## ScNbSi(100) slab in P4/nmm, 9.6 Å slab
r²SCAN+rVV10 results
near-Fermi-level density of states (DOS, window half-width ≈ 0.2 eV): 1.056 states/eV per atom

## ZrTiZnGa in I-4m2
DFT-PBEsol results
elastic constant C13: 102.8 GPa
elastic constant C33: 163.8 GPa
elastic constant C44: 96.70 GPa
Poisson's ratio (Hill): 0.315
longitudinal wave speed cL in a polycrystal: 5.219 km/s
transverse acoustic velocity vT in polycrystalline form: 2.710 km/s

## Zr4CoPt(100) slab in I422, 13.0 Å slab
DFT-PBEsol results
near-Fermi-level density of states (DOS, window half-width ≈ 0.2 eV): 1.237 states/eV per atom

## V6IrGa in Pm-3, neutral vanadium on the Ir site, supercell of 32 atoms
DFT-r2SCAN results
average outward displacement of the defect's nearest neighbors: -0.013 Å
maximum host-atom displacement Δr_max: 0.020 Å